SrCaPI [R3m]; PET-OMAD-S+D3(BJ) (machine-learned potential); C44 25.52 GPa; Poisson's ratio (Hill) 0.236
Pb2HgSnTe2Se2 [P2/m]; r2SCAN; average distance d_avg from Te to the 6 nearest atoms 3.117 Å; average distance d_avg from Se to the 6 nearest atoms 3.117 Å
Ti2ZnGe3(1 1 0) surface [#38], 7.7 Å film; LDA (remark: doubtful: it includes the strain energy of another functional's geometry); E_surf 1.59 J m⁻²
SrY3Pd4 [#8]; optB88-vdW (remark: doubtful: it includes the strain energy of another functional's geometry); alloy formation enthalpy from the Cmcm parent compounds YPd and SrPd 36.26 meV per atom
BaCu2Ga5 [#71], substitutional Co on the Cu site, 1 in 8; optPBE-vdW (remark: doubtful: it includes the strain energy of another functional's geometry); substitution energy E_sub -0.25 eV
8H-ZnS [P63mc]; HSE06; calculated widest gap in the density of states around E_F 3.413 eV; calculated energy separation between the highest filled and lowest empty states 3.413 eV; vs lab value: band gap = 3.83 eV (8H)
W3Mo5 [#25]; PET-OMAD-S (machine-learned potential); compression modulus 273 GPa
GdFe5 [P6/mmm]; HSEsol; density of electronic states g(E) within roughly 0.4 eV on either side of the Fermi level 0.470 states/eV per atom; spin polarisation in the vicinity of the Fermi level -54.21 %; maximum spin magnetic moment on a single atom 7.574 Bohr magnetons
β-silver aluminate, substitutional Ta on the Ag site, 1 in 8; r2SCAN (remark: doubtful: it includes the strain energy of another functional's geometry); substitution energy E_sub 1.12 eV
MgCu2SnSe4 [#82], substitutional Ga on the Sn site, 1 in 4; r2SCAN; length of lattice vector a 5.709 Å; c-axis length 11.59 Å; average bond length at the dopant site (4 nearest neighbors) 2.440 Å; relative variation of the volume per atom -1.607 %
cadmium iodide [#166], two-dimensional (2D) nanosheet, 1 layer; r²SCAN+D3(BJ); cleavage energy E_cl 0.19 J m⁻²
HfTiV2N4 [#160]; PBEsol; volume 9.4 Å^3/atom
Ba4SrZn5 [#123]; PBEsol; volume 30.9 Å^3/atom
In3Ga3N5As [Cm], S substituting for N (site 4 of 5), 1 in 15; HSE06 (remark: doubtful: it includes the strain energy of another functional's geometry); substitution energy E_sub -1.43 eV
Ca4In2O [#141], substitutional Sr on the Ca site (13-fold site), 1 in 16; optB88-vdW (remark: doubtful: it includes the strain energy of another functional's geometry); substitution energy E_sub 0.34 eV
PbSnSe2, two-dimensional (2D) nanosheet; r²SCAN+rVV10; calculated widest gap in the density of states around E_F 0.940 eV; calculated energy separation between the highest filled and lowest empty states 0.940 eV
ScHfIr2 [#71]; MACE-MPA-0 (machine-learned potential) (remark: doubtful: it relaxed to a cell whose proportions differ from the given one's by over 8%); compression modulus 171 GPa
Sc3Pd2In4 [P-6], neutral Pd-on-Sc antisite, 27-atom cell; HSEsol; density of electronic states g(E) within roughly 0.4 eV on either side of the Fermi level 0.350 states/eV per atom
CsCl-type ScPd, substitutional Au on the Pd site, 1 in 16; WC; density of electronic states g(E) within roughly 0.4 eV on either side of the Fermi level 0.730 states/eV per atom
Cd2OSe(1 1 0) surface [#36], 10.8 Å film; PBEsol (remark: doubtful: the cells may differ in a second way, such as a distortion that only some of them made, so their differences needn't come from the stated change); E_surf 0.47 J m⁻²
Ba2Pd6GaAs [#166]; PBEsol; density of electronic states g(E) within roughly 0.4 eV on either side of the Fermi level 0.355 states/eV per atom
MgY2(0 0 1) surface [#63], 13.5 Å film; HSE06; calculated VBM–CBM gap 0.00 eV
orthorhombic Pd2Sn, substitutional Mg on the Sn site, 1 in 8; HISS; density of electronic states g(E) within roughly 0.4 eV on either side of the Fermi level 0.237 states/eV per atom
Ba2CaMgN8 [#5]; PBEsol; volume 15.5 Å^3/atom